DFT results

When a Cl atom (in ClMoO2; bonded to Mo) of the adsorbed product of the step N-H* + MoO2Cl2 → N-MoO2Cl* + HCl on Si(100)-(2×1) with one NH2 and one H coadsorbed on each dimer in a non-alternating arrangement along the row (surface coverage 0.85 nm⁻²) is calculated with r2SCAN ΔSCF on r2SCAN+rVV10 geometries (remark: not checked against measurements; the product may have lower forms), the initial-state contribution to the Cl 2p3/2 core-level shift relative to Cl bonded to Mo in gas-phase MoO2Cl2 is -1.37 eV.
When a Cl atom (bonded to Nb) of intact adsorbed NbCl5 on bare RuAl(110) (coverage 1.00 per nm²) is calculated with r2SCAN ΔSCF on r2SCAN+rVV10 geometries (remark: not checked against measurements; at best metastable, as a reacted form is lower), the initial-state part of the Cl 2p3/2 shift (relative to Cl bonded to Nb in gaseous NbCl5, 2.27 Å from its heavy neighbour, after adding the adsorbate-free surface's work function) is -2.10 eV.